Simulation summary

Compound, Space group, Theory, Total energy with respect to the I4̄-ordered phase [meV per atom]
ordered Hg₀.₅Zn₀.₅SnSb₂, Fmm2, MACE-MPA-0 (machine-learned potential), -2.628